Calculated properties

When C₅H₁₀N₂S₂ (space group C2/c, no. 15) is calculated with r2SCAN+D3(BJ), the hole effective mass (harmonic mean over directions) is 2.924 m0.
When barium fluoride (space group P6₃/mmc, no. 194) (at p = 8 GPa) is calculated with r2SCAN, the hole effective mass (harmonic mean over directions) is 2.116 m0 and the median energy of optical excitations is 13.98 eV.
We ran LDA on AuInGeSe₂S₂ (space group C2, no. 5) (under uniaxial strain of +1.6% in the [100] direction, other dimensions fixed) (remark: doubtful) and found that its hole effective mass (harmonic mean over directions) is 1.263 m0.
When CsRbAgAs (space group P2₁/m, no. 11) is calculated with r2SCAN, the hole effective mass (harmonic mean over directions) is 1.690 m0.
We ran PBEsol on SrMg₂O₃ (space group Immm, no. 71) (constrained to the BaMg₂O₃ lattice) and found that its hole effective mass (harmonic mean over directions) is 0.862 m0.
When BeZn₂Se₂Te (space group P3m1, no. 156) (biaxial ε_∥ = +0.75%, (101̄0) plane) is calculated with r2SCAN, the hole effective mass (harmonic mean over directions) is 0.337 m0, the energy difference ΔE with respect to the unstrained lattice is 0.903 meV atom⁻¹ and the average of the two in-plane principal stresses (tension taken as positive) is 0.908 GPa.
When BaCaMnO4 (space group I4mm) (+0.5% uniaxial strain along [001]) is calculated with HSE06 (remark: doubtful), the hole effective mass (harmonic mean over directions) is 1.103 m0.
We ran GLLB-SC on iron trigallide (space group P4₂/mnm, no. 136) ([100]–[001] shear strain: +2.25%) and found that its hole effective mass (harmonic mean over directions) is 0.842 m0.
We ran LDA on tetragonal urea (CH₄N₂O) and found that its hole effective mass (harmonic mean over directions) is 4.006 m0.
When CIAs (space group Pmmn, no. 59) is calculated with LDA (remark: doubtful), the hole effective mass (harmonic mean over directions) is 1.710 m0.
We ran MS2 on SrTeWO₆ (space group P3, no. 143) (remark: doubtful) and found that its hole effective mass (harmonic mean over directions) is 5.158 m0.
When YScTa₂O₈ (space group I4̄, no. 82) (constrained to the YLuTa₂O₈ lattice) is calculated with r2SCAN (remark: doubtful), the hole effective mass (harmonic mean over directions) is 2.095 m0.
When an isolated sheet of ScGeBiTe₄ (strained +3% along both in-plane axes) is calculated with LDA, the hole effective mass (harmonic mean over directions) is 0.552 m0.
When C₁₂H₁₂S₄ (space group P2₁/c, no. 14) (at p = 6 GPa) is calculated with r2SCAN+D3(BJ), the hole effective mass (harmonic mean over directions) is 0.571 m0.
We ran HSE06+D3(BJ) on C₄H₉N₇ (space group P2₁/m, no. 11) (remark: doubtful) and found that its hole effective mass (harmonic mean over directions) is 7.391 m0.
When K4InBrCl4 (space group Cm) (-1.2% biaxial strain in the (001) plane) is calculated with SOGGA, the hole effective mass (harmonic mean over directions) is 0.862 m0.